Computed values

the reaction CH2CHCHCHO* + O* → CH2CHCHCO* + OH* on Rh(111) / harmonic transition-state theory on RPBE//rev-vdW-DF2 / base-10 logarithm of the per-site forward rate constant in s⁻¹ at 200 °C and unit coverages -0.6 / base-10 logarithm of the per-site forward rate constant in s⁻¹ at 300 °C and unit coverages 1.8 / base-10 logarithm of the per-site forward rate constant in s⁻¹ at 400 °C and unit coverages 3.5 / base-10 logarithm of the per-site reverse rate constant in s⁻¹ at 300 °C and unit coverages 1.9
gas-phase dissociative ionization e⁻ + GeH3(iPr) → GeH2(iPr) + H⁺ + 2 e⁻ / CCSD(T)//ωB97X-D3(BJ) (remark: not checked against measurements) / thermochemical threshold at 0 K 17.22 eV
transfer of one hydrogen atom from SiH₃N(CH₃)₂* to the surface, leaving SiH₂N(CH₃)₂*, on NiSi(111) (Ni/Si-terminated, 1.7 preadsorbed CH₂CHCH₂/nm²), periodic surface cell of 1.16 square nanometres / harmonic transition-state theory on r2SCAN+rVV10//rev-vdW-DF2 (remark: the same calculation in rev-vdW-DF2 missed its lab check on clean surfaces' barriers; an adsorbed state may be short-lived; may be too fast, as any rise to the separated fragments isn't counted) / log10 k_f(200 °C) in s⁻¹ 12.9 / log10 k_f(300 °C) in s⁻¹ 13.0 / log10 k_f(400 °C) in s⁻¹ 13.1
SiH₃N(CH₃)₂(a) → SiH₂N(CH₃)₂(a) + H(a) on CoSi(100)-Co/Si / harmonic transition-state theory on r2SCAN+rVV10//rev-vdW-DF2 (remark: the same calculation in rev-vdW-DF2 missed its lab check on barriers; it probably has a faster way to split; the slab's lower magnetic state isn't used) / log10 k_f(200 °C) in s⁻¹ 12.6 / log10 k_f(300 °C) in s⁻¹ 12.7 / log10 k_f(400 °C) in s⁻¹ 12.8 / base-10 logarithm of the per-site reverse rate constant in s⁻¹ at 300 °C and unit coverages 9.7 / log10 of the reactive sticking coefficient at 300 °C 0.0
substitutional defect Zr_Se in an unsupported 1T-ZrSe₂ sheet one monolayer thick / HSE06 (remark: depends on the cell's size; the same atoms are lower as another defect; not checked against measurements) / formation energy when neutral (from hcp Zr and solid Se) 4.09 eV / E_f (q = 0, Zr-rich) 1.74 eV / E_f (q = 0, Se-rich) 8.79 eV
Si, Cu_Si center, charge 0, spin 1/2, about Cs symmetry, nucleus: Si with 1 Cu at 2.28 Å and 3 Si at 2.32 to 2.37 Å, 3.8 Å from the atom with the most spin / r2SCAN on HSE06 geometries (remark: not the lowest state that a search found; not HSE06's ground state; may be spin-contaminated; sensitive to the k-mesh) / net spin within the atom's Voronoi cell 0.079 electrons
gas-phase dissociative ionization e⁻ + Ru(EtCp)2 → Ru(EtCp) + EtCp⁺ + 2 e⁻ / B2GP-PLYP-D3(BJ)//ωB97X-D3(BJ) (remark: not checked against measurements; a ground state's spin is unsure) / thermochemical threshold at 0 K 14.12 eV
magnesium-doped wurtzite ZnO (16.7% of cation sites), ε = -2% (biaxial), (0001) film, Zn₄₀Mg₈O₄₈ SQS supercell, collective wurtzite-to-wurtzite inversion via the layered-hexagonal geometry / r2SCAN+rVV10 / cell volume per cation at the saddle point 22.26 Å3 / axial ratio c/a of the saddle-point configuration 1.618 / calculated E_gap (at the transition state) 1.68 eV
tetragonal (P42/nmc) ZrO₂:Gd with Gd at a cation-site fraction of 6.25% and compensating V_O at an O-site fraction of 1.56%, in-plane lattice fixed to the polar phase's (001) plane at +3% biaxial strain, most stable orientation of this phase, one Zr₃₀Gd₂O₆₃ special quasirandom structure / LDA (remark: not checked against measurements; the tetragonal cell is distorted, and is tetragonal only on average) / pseudocubic short-axis length 5.027 Å / intermediate-length cell edge in the pseudocubic setting 5.194 Å / longest pseudocubic axis 5.372 Å
bare Co(0001) surface, C atom (in CH3; bonded to 3 H, and to 3 Co of the surface) of reacted AlMe2Cl (split into CH3Al (on Co), CH3 (on Co) and Cl (on Co)), surface coverage 1.19 nm⁻² / RPBE ΔSCF on r2SCAN+rVV10 geometries (remark: its lab check passed, but had no case like this; other products may be lower) / binding energy of the C 1s photoemission line (zero at the Fermi level, calibrated using one measured line) 283.89 eV
a C dangling bond (backed by three C, a C on a Si site of the top layer) near the interface of SiO2 on the polar faces of 4H-SiC (model 4), 0.9 Å into the 4H-SiC from interface 1, the Si face, (0001), of 4H-SiC against SiO2, total charge 0, reaction: C-H + HF → C-F + H2 / HISS (remark: one path at one site in one model; an end point may not be fully relaxed; more than one step, with one saddle converged; a lower spin state wasn't relaxed; not checked against measurements) / ΔE‡ (forward) 4.23 eV / reverse energy barrier 3.13 eV
the gas-phase dissociation GeF2(OH)2 → GeF2(OH) + OH / CCSD(T)//ωB97X-D3(BJ) (remark: not checked against measurements) / bond dissociation energy at 0 K 4.59 eV
reaction Mo(CH2CHCH2)Cp(CO)2* → MoCp(CO)2* + CH2CHCH2* on Mo(110) precovered with 1.7 (Cp) per nm², periodic surface cell of 1.75 square nanometres / r2SCAN+rVV10//rev-vdW-DF2 (remark: the same calculation in rev-vdW-DF2 missed its lab check on clean surfaces' barriers; no saddle, as the path falls straight to the products) / highest energy on the proposed pathway, relative to the vapour-phase reactant -5.66 eV
5-layer stack of WSe2 in AbA BcB CbC BaB AcA stacking, stacking sequence read from the bottom up, capital letters denote anions / rev-vdW-DF2 with spin-orbit coupling (remark: not checked against measurements) / E_v(K) vs. top-surface vacuum level -5.085 eV / layer 1 character of the valence-band maximum (bottom layer = 1) 0.00 % / layer 2 character of the valence-band maximum (bottom layer = 1) 0.00 % / layer 3 character of the valence-band maximum (bottom layer = 1) 0.00 % / layer 4 character of the valence-band maximum (bottom layer = 1) 1 % / layer 5 character of the valence-band maximum (bottom layer = 1) 99 %
the gas-phase dissociative electron attachment e⁻ + RhCl(PF3) → RhCl⁻ + PF3 / r2SCAN-D4//ωB97X-D3(BJ) (remark: not checked against measurements; a ground state's spin is unsure) / thermochemical threshold at 0 K 0.51 eV
α-quartz GeO₂ (P3₁21), Asᵢ center / DD-RSH-CAM (remark: a lower state may be missing; an unsure finite-size correction; the carriers may be the host's own; a charge may not be stable; the host's gap may be too wide; this method missed its lab check) / (5+/3+) CTL above the VBM 2.08 eV / (5+/3+) CTL below the CBM 6.59 eV